intermetallic EuPdCdZn in F-43m, no. 216 by MACE-MPA-0 (machine-learned potential) (remark: without LO-TO splitting) -> highest zone-center phonon frequency 121 cm-1
rhombohedral Al4C3 in R-3m, no. 166, under biaxial strain of -1.6% in the (0001) plane by HSE06@PBE -> theoretical smallest direct gap 3.020 eV
gold aluminum iodide AuAlI4 in R-3m, no. 166 by PBE+D3(BJ) -> volume 31.0 Å³/atom
B2NP in P3m1 by GGA-PBE -> lowest optical phonon at the zone centre (negative if imaginary) 274.5 cm⁻¹
magnesium zinc oxide Mg3ZnO4 in Pm-3m, no. 221 by GGA-PBEsol -> volume 9.4 Å³/atom
Fe3Ag in Pm-3m by GGA-PBEsol -> lattice constant a 3.694 Å, density 9.071 g/cm³, mean distance to the nearest neighbour 2.612 Å
intermetallic Cu6InBi in Pmm2, no. 25 by PET-MAD-S 1.6 (machine-learned potential) -> volume 14.9 Å³/atom
Y6ScAlN8 in R-3m by PET-OMAD-S (machine-learned potential) -> lowest optical phonon at the zone centre (negative if imaginary) 58.29 cm⁻¹
barium strontium arsenide BaSrAs in I4/mmm, no. 139 by GGA-PBE -> volume 35.8 Å³/atom
lanthanum manganese tin oxide La2MnSnO6 in Fm-3m, no. 225, at 10 GPa by GGA-PBE -> largest spin moment on one atom 3.575 μB
SiGe in I-4m2, no. 119 by SevenNet-0 (machine-learned potential) -> formation energy 0.29 eV/atom
Al3Sb2As in P3m1, no. 156 by PET-MAD-S 1.6 (machine-learned potential) -> lowest optical phonon at the zone centre (negative if imaginary) 48.84 cm⁻¹